First-principles data

crystal; space group; theory; mean atomic volume [Å3/atom]
MgZnS2; I-42d, #122; GGA-PBEsol; 21
CsBH4; F-43m, #216; r²SCAN; 16